Within DFT (LDA), Au4Si [I-42m, No. 121] (-4.5% uniaxial strain along [110]) (remark: without LO-TO splitting) is found to have an ω_max(Γ) of 353 cm⁻¹.